Q: What does BEEF-vdW give for the (101) surface of CaCo2Sn2 in I4/mmm (3.9 Å film)?
A: The magnetization M is 0.4 μB per atom.

Q: What does HSEsol give for the (100) surface of PtNi3 in I4/mmm (7.2 Å film) (remark: doubtful: it includes the strain energy of another functional's geometry)?
A: The surface energy γ is 1.9 J m-2.